First-principles data

r2SCAN+rVV10 run on Rb2AgAu2 (space group Immm) finished: volumetric mass density = 7.77 g/cm^3, decomposition energy ΔE_d (compound minus competing phases) = 17 meV per atom, cohesive energy = 2.68 eV per atom, total DOS at the Fermi energy = 0.22 per eV per atom